Simulation summary

BAlN2 (space group Pmc21) by GGA-PBEsol (remark: without LO-TO splitting) -> ω_max(Γ) 1008 cm^-1
GeSi₃ (space group #115), +1.2% biaxial strain in the (110) plane by GGA-PBE -> E_strained − E_unstrained 2.878 meV per atom, average of the two in-plane principal stresses (tension taken as positive) 1.792 GPa
ScAl2N3 (space group P3m1) by GGA-PBEsol -> mass density 3.333 g/cm³, average distance from each atom to its closest neighbor 1.925 Å, unit-cell edge length a 3.193 Å, lattice parameter c 7.953 Å, mean distance d_avg of the 4 nearest atoms from the Sc site 2.047 Å
CdTe (space group Cmc21) by GGA-PBEsol -> G_H 13.61 GPa, E_VRH 36.80 GPa, ν_H 0.352, longitudinal acoustic velocity (polycrystalline average) 3.200 km s⁻¹, transverse sound velocity v_t of the polycrystalline aggregate 1.529 km s⁻¹, Debye temperature Θ_D from the average sound velocity 157.7 K [expt.: CdTe (F-43m): shear modulus = 14.2 GPa, Young's modulus = 36.5 GPa, Poisson's ratio = 0.4, longitudinal speed of sound = 3.08 km/s; CdTe (phase not stated): Debye temperature = 158 K (bulk value); CdTe (zincblende, F-43m): transverse speed of sound = 1.7 km/s (300 K)]
KLiSe (space group #129), -0.75% biaxial strain in the (110) plane by GGA-PBEsol -> E_strained − E_unstrained 0.717 meV per atom, average of the two in-plane principal stresses (tension taken as positive) -0.458 GPa
wurtzite zinc oxide (space group #186), at 5 GPa by r²SCAN -> directional harmonic mean hole mass ⟨1/m_h*⟩⁻¹ 0.570 m0 [expt.: ZnO (P63mc) at ambient pressure: hole mass = 0.59 m_e (overall value)]
SrGaSiH (space group #156), +2% biaxial strain in the (0001) plane by GGA-PBE -> electron effective mass 0.26 m0
TiNb₂Ru₃ (space group #123) by PET-OMAD-S (machine-learned potential) -> lowest zone-centre optic mode frequency (negative when imaginary) 70.77 cm^-1